DFT results

WTeS, 2D sheet by HSE → valence band maximum below the vacuum level 5.15 eV
Bi3SbTe6, 2D sheet, +2% uniaxial strain along a shortest lattice vector by optB86b-vdW → valence band maximum below the vacuum level 5.47 eV
In5GaSe6, 2D sheet, +2% biaxial strain in its plane by BLYP → valence band maximum below the vacuum level 5.58 eV
MoTe2, 2D sheet by HSE → valence band maximum below the vacuum level 5.22 eV